When Zn2Al3 (P-3m1, No. 164) is calculated with DFT (r2SCAN), the D(E) averaged from about 0.2 eV below to about 0.2 eV above E_F is 0.338 states/eV per atom.